DFT results

* Hf(AsO4)Cl in P4/nmm, No. 129, gap: HSE06, wavelength: 589, thickness: 500: r2SCAN computed Kane energy EP of the lowest direct interband transition 0.00 eV
* NaLi2BN2 in Pnnm, No. 58: derived from the RPA on formation and cohesion (on PBEsol's orbitals) RPA-calculated energy of formation per atom of nitrogen -2.48 eV
* CH3NH3GeCl3 in R3m: HSE06 computed electronic band gap 3.50 eV
* HgMnO3 in Pnma, No. 62: r2SCAN+U largest atomic magnetic moment 2.81 μ_B, volume magnetization μ0M 0.65 T, energy of the lowest non-ferromagnetic order relative to the ferromagnetic state 7 meV per magnetic atom
* ScVBO4 in Pnma, No. 62: HSE06 average volume per atom 9.9 A^3/atom
* Heusler Ru2MnSb: PBE average volume per atom 15.2 A^3/atom
* TiBeSi in P63/mmc, No. 194: PBE volumetric mass density 3.71 g cm⁻³, decomposition energy ΔEd (compound minus competing phases) -7 meV/atom, cohesive energy 5.06 eV atom⁻¹, DOS at EF 0.26 per eV per atom
* Ge2(CN2)N2 in Pc, No. 7: r2SCAN shear modulus 36 GPa, modulus of elasticity in tension 89 GPa
* Sr2YSbO6 in Fm-3m, No. 225: r2SCANh computed electronic band gap 5.54 eV
* LuCdAl in P63mc: r2SCAN volumetric mass density 8.02 g cm⁻³, decomposition energy ΔEd (compound minus competing phases) 42 meV/atom, cohesive energy 3.37 eV atom⁻¹, DOS at EF 0.21 per eV per atom
* BaPd2As4 in I4/mmm, No. 139: r2SCAN ΔHf -0.57 eV atom⁻¹
* TaBeP in Pnma, No. 62: r2SCAN net spin moment 0.00 Bohr magnetons per atom
* SiPN3 in Cc, No. 9: r2SCAN bulk modulus B0 148 GPa
* MgSO4 in Cmcm: r2SCAN+rVV10 net spin moment 0.00 Bohr magnetons per atom
* LiAlP2S6 in C2/c: r2SCAN+rVV10 ΔHf -0.77 eV atom⁻¹
* SbONCl8 in C2: r2SCAN+D4 net spin moment 0.00 Bohr magnetons per atom